Relaxed structures from a DFT study of In on Si's site at the C core of the Lomer edge dislocation in SiC (F-43m)

They can include metastable forms and reference structures, such as a clean host or a free molecule. Learned potentials proposed many of the starting structures, and made any amorphous part.

The defect in the dipole's cell (C280InSi279, net moment 0.8 μB), relaxed in r2SCAN:
560
Lattice="15.3561 -15.482 -1.5404 15.3562 15.482 1.5401 0 0 12.3218" pbc="T T T"
C 23.544 -3.82 -0.15
Si 15.327 -13.814 0.001
C 16.977 -12.722 0
C 13.929 -12.644 0
Si 15.753 -9.395 0
Si 18.832 -9.442 0
Si 12.74 -9.322 0
Si 9.729 -9.211 0
C 20.431 -8.357 0
C 14.277 -8.266 0
C 17.315 -8.304 0
C 8.188 -8.197 0
C 11.271 -8.21 0
Si 6.649 -5.164 0
Si 9.725 -5.164 0
Si 12.733 -5.074 0
Si 15.73 -4.99 -0.001
Si 18.824 -4.946 0
Si 21.979 -4.895 -0.021
Si 25.109 -4.895 -0.021
C 8.187 -4.179 0
C 5.179 -4.061 0
C 11.196 -4.06 0
C 14.16 -3.906 0
C 17.208 -3.858 0
C 20.335 -3.787 0.002
C 26.753 -3.788 0.003
Si 7.037 -1.042 0
Si 9.336 -1.042 0
Si 4.184 -0.676 0.001
Si 12.189 -0.675 0
Si 1.139 -0.579 0.001
Si 15.235 -0.579 -0.001
Si 18.33 -0.506 -0.002
Si 28.756 -0.507 0
Si 21.48 -0.333 -0.005
Si 25.608 -0.333 -0.004
C 15.085 -14.898 1.542
Si 14.083 -11.56 1.542
Si 17.13 -11.629 1.541
C 18.763 -10.561 1.541
C 15.67 -10.487 1.541
C 12.679 -10.376 1.541
Si 8.187 -7.185 1.54
Si 11.273 -7.189 1.54
Si 14.289 -7.198 1.54
Si 17.329 -7.191 1.54
Si 20.441 -7.202 1.54
Si 23.544 -7.207 1.54
C 6.641 -6.178 1.54
C 9.734 -6.178 1.54
C 12.777 -6.12 1.54
C 15.787 -6.083 1.54
C 18.867 -6.075 1.54
C 21.988 -6.041 1.54
Si 8.187 -3.177 1.54
Si 5.253 -3.019 1.541
Si 11.12 -3.018 1.54
Si 14.028 -2.821 1.54
Si 17.069 -2.755 1.54
Si 20.201 -2.645 1.54
Si 26.887 -2.646 1.541
In 23.544 -2.396 1.54
C 6.773 -2.05 1.54
C 9.601 -2.05 1.54
C 3.938 -1.757 1.541
C 12.436 -1.756 1.54
C 15.443 -1.665 1.54
C 18.506 -1.6 1.54
C 28.581 -1.601 1.541
C 21.535 -1.349 1.54
C 25.553 -1.349 1.541
Si 6.241 1.437 1.541
Si 10.133 1.437 1.54
Si 3.057 1.601 1.541
Si 13.317 1.601 1.54
Si 16.403 1.668 1.54
Si 19.419 1.769 1.54
Si 27.669 1.769 1.541
Si 22.255 2.078 1.539
Si 24.833 2.078 1.541
C 8.188 2.407 1.541
C 4.785 2.655 1.541
C 11.59 2.654 1.54
C 14.754 2.76 1.54
C 17.803 2.838 1.54
C 20.701 3.045 1.54
C 26.387 3.046 1.54
C 23.544 3.321 1.54
Si 6.624 5.945 1.54
Si 9.752 5.946 1.54
Si 12.899 6.04 1.541
Si 15.978 6.087 1.541
Si 18.991 6.16 1.54
Si 22.002 6.271 1.54
C 8.188 7.105 1.54
C 11.3 7.125 1.54
C 14.416 7.177 1.541
C 17.454 7.216 1.541
C 20.46 7.272 1.54
Si 18.997 10.408 1.54
Si 12.907 10.535 1.542
Si 16 10.492 1.541
C 14.523 11.623 1.542
C 17.571 11.575 1.541
Si 15.324 -13.815 3.083
C 16.975 -12.723 3.081
C 13.928 -12.642 3.086
Si 15.752 -9.395 3.081
Si 18.832 -9.442 3.08
Si 12.74 -9.321 3.081
Si 9.729 -9.21 3.081
C 20.431 -8.357 3.081
C 14.277 -8.266 3.08
C 17.315 -8.304 3.08
C 8.188 -8.197 3.081
C 11.271 -8.209 3.081
Si 6.649 -5.163 3.081
Si 9.725 -5.164 3.081
Si 12.733 -5.074 3.08
Si 15.73 -4.99 3.08
Si 18.825 -4.946 3.079
Si 21.979 -4.895 3.102
Si 25.109 -4.895 3.102
C 8.187 -4.179 3.081
C 5.179 -4.061 3.081
C 11.196 -4.06 3.08
C 14.16 -3.906 3.08
C 17.208 -3.858 3.079
C 20.335 -3.787 3.078
C 26.753 -3.788 3.079
Si 7.037 -1.042 3.081
Si 9.336 -1.042 3.081
Si 4.184 -0.676 3.081
Si 12.189 -0.675 3.08
Si 1.139 -0.579 3.081
Si 15.235 -0.579 3.08
Si 18.33 -0.506 3.081
Si 28.757 -0.507 3.082
Si 21.48 -0.333 3.084
Si 25.608 -0.333 3.086
C 5.903 0.377 3.081
C 10.471 0.378 3.081
C 2.808 0.518 3.081
C 13.566 0.518 3.081
C 16.646 0.585 3.081
C 19.721 0.704 3.095
C 27.366 0.704 3.096
C 22.721 1.066 3.082
C 24.367 1.066 3.083
Si 8.188 3.579 3.081
Si 4.912 3.762 3.081
Si 11.463 3.762 3.081
Si 14.601 3.853 3.081
Si 17.648 3.922 3.082
Si 20.607 4.096 3.081
Si 26.481 4.096 3.082
Si 23.544 4.283 3.081
C 6.598 4.781 3.081
C 9.778 4.781 3.081
C 12.968 4.92 3.081
C 16.061 4.995 3.081
C 19.053 5.106 3.081
C 22.013 5.267 3.081
C 25.075 5.267 3.081
Si 11.29 8.28 3.081
Si 14.402 8.29 3.081
Si 17.442 8.285 3.081
Si 20.458 8.293 3.08
C 9.743 9.44 3.081
C 12.864 9.406 3.081
C 15.944 9.399 3.081
C 18.953 9.362 3.081
Si 14.662 12.727 3.081
Si 17.702 12.66 3.081
C 16.288 13.816 3.081
C 23.544 -3.82 3.231
C 15.072 -14.903 4.621
Si 14.082 -11.56 4.624
Si 17.128 -11.63 4.622
C 18.762 -10.562 4.621
C 15.669 -10.486 4.622
C 12.678 -10.375 4.622
Si 8.187 -7.184 4.621
Si 11.273 -7.189 4.621
Si 14.289 -7.197 4.621
Si 17.328 -7.192 4.62
Si 20.434 -7.213 4.627
Si 23.544 -7.215 4.626
C 6.64 -6.178 4.621
C 9.734 -6.178 4.621
C 12.778 -6.119 4.621
C 15.786 -6.083 4.621
C 18.866 -6.076 4.621
C 21.974 -6.063 4.634
Si 8.187 -3.176 4.621
Si 5.25 -3.018 4.621
Si 11.123 -3.018 4.621
Si 14.037 -2.821 4.62
Si 17.092 -2.757 4.619
Si 20.253 -2.667 4.615
Si 26.835 -2.667 4.616
Si 23.545 -2.581 4.631
C 6.771 -2.051 4.621
C 9.603 -2.05 4.621
C 3.933 -1.758 4.621
C 12.441 -1.757 4.62
C 15.458 -1.667 4.62
C 18.549 -1.606 4.619
C 28.538 -1.607 4.62
C 21.755 -1.475 4.614
C 25.333 -1.475 4.615
Si 6.24 1.436 4.621
Si 10.134 1.437 4.621
Si 3.055 1.6 4.622
Si 13.319 1.601 4.621
Si 16.406 1.667 4.622
Si 19.419 1.77 4.627
Si 27.669 1.77 4.628
Si 22.254 2.08 4.62
Si 24.835 2.08 4.622
C 8.188 2.407 4.621
C 4.784 2.654 4.621
C 11.591 2.654 4.621
C 14.756 2.759 4.621
C 17.804 2.839 4.626
C 20.701 3.047 4.623
C 26.388 3.048 4.623
C 23.544 3.321 4.622
Si 6.623 5.945 4.621
Si 9.752 5.946 4.621
Si 12.899 6.04 4.621
Si 15.979 6.087 4.622
Si 18.991 6.161 4.621
Si 22.002 6.272 4.621
C 8.188 7.105 4.622
C 11.3 7.125 4.622
C 14.416 7.177 4.622
C 17.454 7.216 4.622
C 20.46 7.273 4.621
Si 18.997 10.408 4.621
Si 12.907 10.535 4.621
Si 16 10.492 4.622
C 14.523 11.623 4.621
C 17.571 11.575 4.621
Si 15.318 -13.819 6.161
C 16.971 -12.725 6.161
C 13.92 -12.649 6.161
Si 15.752 -9.395 6.161
Si 18.829 -9.446 6.163
Si 12.74 -9.32 6.161
Si 9.729 -9.209 6.161
C 20.427 -8.364 6.164
C 14.277 -8.265 6.161
C 17.315 -8.304 6.161
C 8.188 -8.196 6.161
C 11.271 -8.208 6.161
Si 6.648 -5.163 6.161
Si 9.726 -5.163 6.161
Si 12.735 -5.073 6.161
Si 15.732 -4.989 6.16
Si 18.823 -4.949 6.16
Si 21.968 -4.888 6.163
Si 25.12 -4.888 6.163
C 8.187 -4.179 6.161
C 5.178 -4.06 6.162
C 11.197 -4.06 6.161
C 14.163 -3.905 6.161
C 17.213 -3.859 6.16
C 20.338 -3.791 6.16
C 26.749 -3.792 6.161
C 23.544 -3.696 6.187
Si 7.037 -1.042 6.161
Si 9.336 -1.041 6.161
Si 4.18 -0.677 6.161
Si 12.193 -0.676 6.161
Si 1.129 -0.581 6.162
Si 15.244 -0.581 6.16
Si 18.351 -0.514 6.159
Si 28.736 -0.515 6.161
Si 21.547 -0.372 6.156
Si 25.541 -0.372 6.157
C 5.9 0.376 6.161
C 10.474 0.377 6.161
C 2.803 0.516 6.161
C 13.572 0.517 6.161
C 16.658 0.58 6.16
C 19.753 0.679 6.161
C 27.334 0.679 6.162
C 22.727 1.065 6.16
C 24.361 1.065 6.161
Si 8.188 3.577 6.161
Si 4.91 3.761 6.161
Si 11.464 3.761 6.161
Si 14.602 3.852 6.162
Si 17.649 3.922 6.163
Si 20.608 4.097 6.162
Si 26.48 4.098 6.163
Si 23.544 4.284 6.162
C 6.597 4.779 6.161
C 9.778 4.779 6.161
C 12.969 4.919 6.161
C 16.062 4.995 6.163
C 19.053 5.107 6.162
C 22.013 5.268 6.162
C 25.074 5.268 6.162
Si 11.297 8.269 6.168
Si 14.403 8.29 6.162
Si 17.442 8.285 6.162
Si 20.458 8.294 6.161
C 9.757 9.419 6.175
C 12.865 9.405 6.162
C 15.944 9.399 6.162
C 18.953 9.362 6.162
Si 14.639 12.724 6.16
Si 17.693 12.661 6.161
C 16.273 13.815 6.161
C 15.072 -14.903 7.702
Si 14.081 -11.56 7.699
Si 17.127 -11.632 7.701
C 18.759 -10.566 7.701
C 15.669 -10.487 7.7
C 12.678 -10.375 7.7
Si 8.187 -7.184 7.702
Si 11.273 -7.188 7.701
Si 14.289 -7.197 7.701
Si 17.328 -7.192 7.701
Si 20.435 -7.21 7.701
Si 23.544 -7.214 7.701
C 6.64 -6.178 7.702
C 9.734 -6.178 7.701
C 12.778 -6.119 7.701
C 15.788 -6.082 7.701
C 18.867 -6.076 7.701
C 21.986 -6.045 7.701
Si 8.187 -3.176 7.701
Si 5.25 -3.018 7.702
Si 11.124 -3.017 7.701
Si 14.039 -2.821 7.701
Si 17.096 -2.758 7.701
Si 20.257 -2.669 7.701
Si 26.831 -2.669 7.702
Si 23.544 -2.547 7.701
C 6.771 -2.051 7.701
C 9.603 -2.05 7.701
C 3.931 -1.758 7.702
C 12.443 -1.757 7.701
C 15.461 -1.668 7.701
C 18.556 -1.609 7.701
C 28.531 -1.61 7.702
C 21.769 -1.479 7.701
C 25.319 -1.479 7.702
Si 6.238 1.435 7.701
Si 10.136 1.436 7.701
Si 3.052 1.599 7.702
Si 13.322 1.599 7.701
Si 16.412 1.664 7.7
Si 19.434 1.758 7.701
Si 27.654 1.758 7.702
Si 22.254 2.078 7.7
Si 24.834 2.078 7.702
C 8.188 2.406 7.701
C 4.782 2.653 7.701
C 11.593 2.653 7.701
C 14.76 2.757 7.701
C 17.812 2.832 7.701
C 20.702 3.046 7.701
C 26.386 3.046 7.701
C 23.544 3.319 7.701
Si 6.622 5.941 7.703
Si 9.753 5.941 7.703
Si 12.902 6.036 7.703
Si 15.979 6.087 7.702
Si 18.992 6.162 7.701
Si 22.002 6.274 7.701
C 8.188 7.1 7.704
C 11.304 7.118 7.705
C 14.416 7.177 7.702
C 17.454 7.216 7.702
C 20.46 7.274 7.702
Si 18.995 10.409 7.702
Si 12.908 10.533 7.701
Si 15.998 10.493 7.702
C 14.518 11.623 7.702
C 17.568 11.576 7.702
Si 15.324 -13.815 9.241
C 16.975 -12.723 9.241
C 13.928 -12.643 9.237
Si 15.752 -9.396 9.241
Si 18.829 -9.446 9.239
Si 12.74 -9.321 9.241
Si 9.729 -9.21 9.241
C 20.427 -8.364 9.238
C 14.277 -8.266 9.241
C 17.315 -8.305 9.241
C 8.187 -8.197 9.241
C 11.271 -8.209 9.241
Si 6.648 -5.163 9.242
Si 9.726 -5.163 9.242
Si 12.735 -5.073 9.241
Si 15.732 -4.989 9.241
Si 18.823 -4.949 9.242
Si 21.968 -4.888 9.239
Si 25.12 -4.888 9.24
C 8.187 -4.178 9.242
C 5.178 -4.06 9.242
C 11.197 -4.06 9.241
C 14.163 -3.905 9.241
C 17.213 -3.859 9.241
C 20.338 -3.792 9.241
C 26.749 -3.792 9.242
C 23.544 -3.696 9.215
Si 7.037 -1.042 9.241
Si 9.336 -1.041 9.241
Si 4.18 -0.677 9.242
Si 12.193 -0.676 9.241
Si 1.129 -0.581 9.242
Si 15.244 -0.581 9.241
Si 18.351 -0.514 9.241
Si 28.736 -0.515 9.243
Si 21.547 -0.372 9.245
Si 25.541 -0.372 9.246
C 5.9 0.376 9.242
C 10.474 0.377 9.242
C 2.803 0.516 9.242
C 13.572 0.516 9.241
C 16.658 0.58 9.241
C 19.753 0.679 9.24
C 27.334 0.679 9.241
C 22.727 1.065 9.241
C 24.361 1.065 9.242
Si 8.188 3.575 9.241
Si 4.909 3.759 9.241
Si 11.465 3.759 9.241
Si 14.604 3.85 9.241
Si 17.65 3.922 9.239
Si 20.608 4.097 9.24
Si 26.48 4.098 9.241
Si 23.544 4.283 9.24
C 6.596 4.776 9.241
C 9.779 4.776 9.241
C 12.972 4.916 9.241
C 16.063 4.994 9.24
C 19.053 5.107 9.241
C 22.013 5.268 9.241
C 25.074 5.268 9.241
Si 11.296 8.272 9.242
Si 14.403 8.289 9.242
Si 17.442 8.285 9.242
Si 20.457 8.294 9.242
C 9.745 9.437 9.242
C 12.864 9.405 9.242
C 15.943 9.399 9.242
C 18.953 9.363 9.242
Si 14.635 12.724 9.242
Si 17.691 12.661 9.242
C 16.269 13.814 9.242
C 15.085 -14.898 10.781
Si 14.082 -11.56 10.781
Si 17.13 -11.63 10.782
C 18.762 -10.562 10.782
C 15.67 -10.487 10.781
C 12.679 -10.376 10.781
Si 8.187 -7.185 10.782
Si 11.273 -7.189 10.782
Si 14.288 -7.198 10.781
Si 17.328 -7.192 10.781
Si 20.434 -7.213 10.775
Si 23.544 -7.216 10.777
C 6.64 -6.178 10.782
C 9.734 -6.178 10.782
C 12.777 -6.12 10.781
C 15.786 -6.083 10.781
C 18.866 -6.077 10.781
C 21.974 -6.063 10.768
Si 8.187 -3.176 10.782
Si 5.25 -3.018 10.782
Si 11.123 -3.018 10.781
Si 14.037 -2.821 10.781
Si 17.092 -2.757 10.782
Si 20.253 -2.667 10.786
Si 26.835 -2.667 10.787
Si 23.544 -2.581 10.771
C 6.771 -2.051 10.782
C 9.603 -2.05 10.782
C 3.933 -1.758 10.782
C 12.441 -1.757 10.782
C 15.458 -1.667 10.782
C 18.549 -1.606 10.782
C 28.538 -1.607 10.784
C 21.755 -1.475 10.787
C 25.333 -1.475 10.788
Si 6.239 1.436 10.782
Si 10.134 1.436 10.782
Si 3.055 1.6 10.782
Si 13.319 1.6 10.781
Si 16.406 1.667 10.78
Si 19.419 1.77 10.774
Si 27.668 1.77 10.775
Si 22.254 2.08 10.781
Si 24.835 2.08 10.782
C 8.188 2.406 10.782
C 4.783 2.654 10.782
C 11.591 2.653 10.782
C 14.756 2.758 10.781
C 17.804 2.839 10.777
C 20.701 3.047 10.779
C 26.388 3.048 10.78
C 23.544 3.321 10.78
Si 6.622 5.941 10.78
Si 9.753 5.941 10.78
Si 12.902 6.036 10.78
Si 15.979 6.086 10.781
Si 18.992 6.161 10.781
Si 22.002 6.272 10.781
C 8.188 7.1 10.779
C 11.304 7.118 10.778
C 14.416 7.176 10.782
C 17.454 7.216 10.782
C 20.46 7.273 10.782
Si 18.995 10.409 10.782
Si 12.908 10.533 10.783
Si 15.998 10.493 10.782
C 14.518 11.623 10.783
C 17.568 11.576 10.782
C 5.903 0.377 12.322
C 10.471 0.377 12.322
C 2.808 0.518 12.322
C 13.566 0.518 12.322
C 16.646 0.584 12.321
C 19.721 0.704 12.306
C 27.366 0.704 12.307
C 22.721 1.066 12.32
C 24.367 1.066 12.321
Si 8.188 3.578 12.322
Si 4.911 3.761 12.322
Si 11.464 3.761 12.322
Si 14.601 3.852 12.322
Si 17.649 3.922 12.32
Si 20.607 4.096 12.321
Si 26.481 4.096 12.322
Si 23.544 4.282 12.321
C 6.597 4.779 12.322
C 9.778 4.779 12.322
C 12.969 4.919 12.322
C 16.062 4.995 12.322
C 19.053 5.106 12.322
C 22.013 5.267 12.321
C 25.075 5.267 12.322
Si 11.297 8.269 12.316
Si 14.403 8.29 12.322
Si 17.442 8.284 12.322
Si 20.458 8.293 12.322
C 9.757 9.419 12.309
C 12.866 9.405 12.322
C 15.945 9.398 12.322
C 18.953 9.362 12.322
Si 14.639 12.724 12.324
Si 17.693 12.661 12.323
C 16.273 13.815 12.323
